Calculated properties

compound; symmetry; functional; computed band gap [eV]
HfTaCN; R3m; r2SCAN meta-GGA; 0.00
Zn3Fe9(PO4)8; P-1; HSE06 hybrid DFT; 3.75
Bi₂Te₇Cl₈; P-1; HSE06 hybrid DFT; 1.08
Cs₂SCl₄; I4/mmm; HSE06 hybrid DFT; 3.55
Tl₂HgUBr₆; P1; r²SCAN+U; 1.67
Na₃PuTi₂Te₆; C2/m; HSE06 hybrid DFT; 0.90
Ca2BiSbO6; P21/m; HSE06 hybrid DFT; 1.74
FePtPaO6; P-31c; HSE06 hybrid DFT; 2.83
NbP₂Se₆; P1; HSE06 hybrid DFT; 1.11
yttrium(III) telluride; C2/c; HSE06 hybrid DFT; 1.14
CdZrBr6; P-31c; HSE06 hybrid DFT; 3.62
Ca₃Pd₃Pt; Cmcm; r2SCAN meta-GGA; 0.00
C14H11O4Rb; C2/c; HSE06 hybrid DFT; 4.47
Cs2SrI2Cl2; I4/mmm; r²SCAN+rVV10; 4.79
W₂MoTe₂S₄; P-6m2; HSE06 hybrid DFT; 0.18
BaAu₂SnGe; P4/nmm; r2SCAN meta-GGA; 0.00
Sr₃Ga₂P₄; C2/c; GW (G0W0@r²SCAN); 2.04
CeSn₂S₄; Cmcm; HSE06 hybrid DFT; 0.00
K₃SrAm₂O₆; C2/m; HSE06 hybrid DFT; 0.40
Na₂SiO₂(OH)₂·5H₂O; P2₁; r²SCAN+rVV10; 5.40
C₃₈H₃₈O₂; P-1; HSE06 hybrid DFT; 1.94
YNi₁₁Si; C2/m; r2SCAN meta-GGA; 0.00
LaPt₄Bi; F-43m; HSE06 hybrid DFT; 0.00
Ba₂AuZn₆Al; C2/m; r2SCAN meta-GGA; 0.00
Fe9O10; P-1; HSE06 hybrid DFT; 1.70
K₅OIBr₂; Immm; HSE06 hybrid DFT; 2.54
Gd₆MgSi₂S₁₄; P3; HSE06 hybrid DFT; 2.94
SrAg₂Au₃; Cmcm; r2SCAN meta-GGA; 0.00
TlAl(BO₃)₂; R-3; HSE06 hybrid DFT; 4.01
Ca(N₂H₄)₂(BH₄)₂; C2/m; HSE06 hybrid DFT; 7.24
Rh₂FeSi; P4/mmm; HSE06 hybrid DFT; 0.00
SrAg₂GeSe₂S₂; C2; HSE06 hybrid DFT; 1.10